Q: What does DFT (r2SCAN) give for hydrogen at an interstitial site (H_i) in BaPd in Pm-3m (remark: in a cell of 8 atoms)?
A: The binding energy of a single interstitial H atom is 0.52 eV and the effective volume of one added hydrogen atom is 3.3 Å³.

Q: What does r²SCAN+U give for SrCu2O4 in P4/mnc?
A: The computed energy gap is 1.45 eV.

Q: What does hybrid DFT (HSE06) give for cubic BaMnO3?
A: The formation energy is -2.13 eV/atom.

Task: estimate the DD-RSH-CAM with spin-orbit coupling result for AlTaN2 in P6_3mc.
Answer: computed energy gap 1.10 eV

Q: What does DFT (r2SCAN) give for 15R-SiC?
A: The magnetization M is 0.00 μ_B/atom.

Task: estimate the DFT (r2SCAN) result for Ba35PdO36 in Amm2.
Answer: formation energy -2.68 eV/atom

Task: estimate the r²SCAN+D4 result for SbAs7S6 in Pm.
Answer: formation energy -0.13 eV/atom

Task: estimate the DFT (r2SCAN) result for the (103) surface of NiTi2S4 in C2/m.
Answer: vacuum work function 5.15 eV

Q: What does DFT (r2SCAN) give for Sc4Hg2C3 in P-3m1 (NSP calculation)?
A: The ρ is 6.90 g/cm^3, the cohesive energy is 4.93 eV/atom and the D(E_F) is 0.428 per eV per atom.

Q: What does DFT (r2SCAN) give for AuInO2 in R-3m?
A: The rigidity modulus is 36 GPa and the Young's modulus E is 99 GPa.

Task: estimate the the study of a defect in HSE06 (with r²SCAN+rVV10's lattice and size correction) result for Br on Te's site in LuAl3Te6 in P-31c.
Answer: HSE06 bromine donor ionization energy 0.50 eV, HSE06 defect acceptor level above the VBM 2.09 eV and deepest defect level from the nearest band edge (HSE06) 0.50 eV

Q: What does r²SCAN+rVV10 give for Sn2(OH)Cl2F3 in P1?
A: The Young's modulus E is 40 GPa.

Task: estimate the r²SCANh result for SnAs in Pbam.
Answer: cell volume per atom 33.8 A^3/atom

Q: What does DFT (r2SCAN) give for RhPdCu2ZnAl3 in P4mm?
A: The cell volume per atom is 13.2 A^3/atom.

Q: What does DFT (r2SCAN) give for HfPtGe in Pnma?
A: The computed energy gap is 0.00 eV.

Task: estimate the DFT (r2SCAN) result for BaZr2IrTe6 in C2/m.
Answer: bulk modulus B 27 GPa

Task: estimate the DD-r²SCANH with spin-orbit coupling result for Bi8Ga14TiRuO36 in P2.
Answer: computed energy gap 2.68 eV

Q: What does r²SCANh give for HgGaO2 in C2/m?
A: The computed energy gap is 0.18 eV.

Task: estimate the DFT (r2SCAN) result for the PaV26(100) surface in Im-3m.
Answer: surface energy 2.42 J/m²

Q: What does DFT (r2SCAN) give for YCuMg3S5 in Cmcm?
A: The cell volume per atom is 18.2 A^3/atom.

Q: What does DFT (r2SCAN) give for a neutral oxygen-site vacancy (VO) in Bi6IrO12 in R-3 (O-rich regime)?
A: The formation energy is 1.79 eV.

Q: What does DFT (r2SCAN) give for Sc3AsTe2 in C2/m?
A: The E_surf for the lowest-energy termination of the most easily formed face is 0.50 J/m² and the electron work function for the energetically most favorable surface orientation and termination is 3.42 eV.

Task: estimate the DD-r²SCANH result for Si4B4O7N4H2 in C2.
Answer: computed energy gap 7.71 eV

Q: What does DFT (r2SCAN) give for TiMo2Ga2B4 in Immm?
A: The formation energy is -0.58 eV/atom.